DFT results

crystal & space group & system & theory & result \\
\hline
PdCu$_{4}$In & F$\bar{4}$3m & substitutional Mg on the In site, 1 out of 4 & AM05 & electronic density of states near the Fermi level (within about 0.4 eV) 0.366 states/eV per atom \\
LaRhAl5 & P4/mmm & - & mBEEF & electronic density of states near the Fermi level (within about 0.4 eV) 0.287 states/eV per atom \\
YPtSi$_{2}$ & P2$_{1}$/m & neutral Si-site vacancy (4-fold site), 32-atom simulation cell & HSE06 & electronic density of states near the Fermi level (within about 0.4 eV) 0.312 states/eV per atom \\
Ag8P & I4/mmm & neutral H interstitial, 27-atom cell & LDA & electronic density of states near the Fermi level (within about 0.4 eV) 0.295 states/eV per atom \\
Ru2CoCu2Al5 & P4mm & - & MS-PBEl & electronic density of states near the Fermi level (within about 0.4 eV) 0.392 states/eV per atom; spin polarization near E$_{F}$ 2.78 %; largest atomic spin magnetic moment 0.591 μ_B \\
Ni$_{2}$AuZn & P4/mmm & neutral Ni-site vacancy, 32-atom simulation cell & PBEsol & electronic density of states near the Fermi level (within about 0.4 eV) 1.028 states/eV per atom; spin polarization near E$_{F}$ -22.69 %; net spin magnetic moment per cell 3.239 μ_B; largest atomic spin magnetic moment 0.341 μ_B \\
La$_{2}$Pd$_{4}$Ga$_{3}$Al & C222 & substitutional Pt on the Pd site (site 1 of 3), 1 out of 12 & optB88-vdW & electronic density of states near the Fermi level (within about 0.4 eV) 0.638 states/eV per atom \\
Ti$_{3}$GeN & Cmcm & neutral Ge-on-Ti antisite (15-fold site), 30-atom simulation cell & PBEsol & electronic density of states near the Fermi level (within about 0.4 eV) 0.573 states/eV per atom \\
Zr$_{2}$Nb$_{2}$CN & P4mm & substitutional Hf on the Zr site (next to 1 N), 25% Hf doping & HSE12+SOC & electronic density of states near the Fermi level (within about 0.4 eV) 0.359 states/eV per atom \\
Ba$_{3}$Zr$_{2}$TaO$_{9}$ & P$\bar{3}$m1 & substitutional Hf on the Zr site, 1 out of 4 & HSE06 & electronic density of states near the Fermi level (within about 0.4 eV) 0.171 states/eV per atom \\
Ba2Pd4GaSb3 & P-4m2 & neutral Ga-on-Pd antisite (site 2 of 3), 30-atom cell & PBEsol & electronic density of states near the Fermi level (within about 0.4 eV) 0.479 states/eV per atom \\
B2 PdAl & - & substitutional Ga on the Pd site, 6.25% Ga doping & r2SCAN+SOC & electronic density of states near the Fermi level (within about 0.4 eV) 0.286 states/eV per atom \\